DFT results

formula, case, functional, remark, result
α-quartz SiO₂(0001) with 9.7 geminal OH groups per nm², "etch step (*O)2SiF2 + HF(g) + HF(g) → (*O)SiF3 + *OH + HF(g) (HF breaking the Si-O back bond, with a second HF as the proton's relay), 1.44 nm² cell", r2SCAN+rVV10, not checked against measurements, "total binding energy of the two co-adsorbed molecules before reaction (negative if bound) -1.21 eV; energy of reaction between the separated reactants and the separated products -0.09 eV; energy of reaction at the most favorable site found, from isolated reactants to desorbed products -0.45 eV; E(adsorbed products) − E(separated reactants) -0.54 eV"
"Si(100)-(2×1) slab fully H-capped at the dimers, one H per dimer atom", "etch step (*Si)2(*SiH)SiH + HF(g) + NH3(g) → (*Si)2(*SiH)SiF + H2(g) + NH3(g) (HF replacing H, with NH3 as the proton's relay), 1.18 nm² cell", r2SCAN+rVV10, not checked against measurements, total binding energy of the two co-adsorbed molecules before reaction (negative if bound) -0.94 eV; energy of reaction between the separated reactants and the separated products -1.02 eV; E(adsorbed products) − E(separated reactants) -1.40 eV; energy change on desorption of both gaseous products 0.38 eV
"NH₂/NH-terminated a-Si₃N₄ (4.3 NH₂ nm⁻², 4.3 NH nm⁻²)", "etch step (*N)2SiF2 + HF(g) + H2O(g) → (*N)SiF3 + *NH + H2O(g) (HF breaking the Si-N back bond, with H2O as the proton's relay; once the site has reacted with 1 HF), at the Si that starts bonded to F at 1.59, F at 1.61, N at 1.73 and N at 1.75 Å, whose 1.73 Å bond breaks, 1.16 nm² cell", HSE06-D3(BJ)//r2SCAN+rVV10 with a ωB97M-V cluster correction, "not checked against measurements; one patch of a glass that a learned potential made; one site of one small amorphous model; the surface is metastable, as it has a lower form", total binding energy of the two coadsorbed reactants relative to the free molecules and surface (negative if bound) -1.01 eV